| compound | space group | case | theory | remark | mean electron mass [m_e] |
|---|---|---|---|---|---|
| trigonal ordered Mg0.5Cd0.5S | No. 156 | biaxially strained by -1% in the (10-10) plane | r²SCAN | - | 0.22 |
| monoclinic ordered KTa0.5Nb0.5O3 | No. 8 | +2% [001] uniaxial strain | TASK | doubtful | 0.64 |